First-principles data

When Hg2MnF8 in C2/m is calculated with r²SCAN+U, the formation energy per atom is -2.04 eV atom⁻¹.
When YRu4B4 in I41/acd is calculated with DFT (r2SCAN), the formation energy per atom is -0.53 eV atom⁻¹.
When NaBeVS3 in Cmcm is calculated with DFT (r2SCAN), the formation energy per atom is -1.23 eV atom⁻¹.
When Ag9Au4Zn11 in Cmmm is calculated with DFT (r2SCAN), the formation energy per atom is -0.09 eV atom⁻¹.
We ran DFT (r2SCAN) on Am4S7 in P-42m and found that its formation energy per atom is -1.77 eV atom⁻¹.
When La2YBi3 in I4/mmm is calculated with r²SCAN+rVV10, the formation energy per atom is -1.23 eV atom⁻¹.
We ran DFT (r2SCAN) on Ti3Ni2IrAl3 in P-62m and found that its formation energy per atom is -0.64 eV atom⁻¹.
We ran DFT (r2SCAN) on La3YIn4 in P4/mmm and found that its formation energy per atom is -0.64 eV atom⁻¹.
We ran DFT (r2SCAN) on Ti9S2 in I41/amd and found that its formation energy per atom is -0.65 eV atom⁻¹.
When Ba2PdAg in Fm-3m is calculated with DFT (r2SCAN), the formation energy per atom is -0.38 eV atom⁻¹.
When Eu2CdZn in P4/mmm is calculated with DFT (r2SCAN), the formation energy per atom is -0.34 eV atom⁻¹.
When CuFe(PO4)2 in P21/m is calculated with r²SCAN+U, the formation energy per atom is -1.92 eV atom⁻¹.